Simulation summary

CoNi3Si8 (space group Cmmm) by optB86b-vdW => formation energy -0.39 eV/atom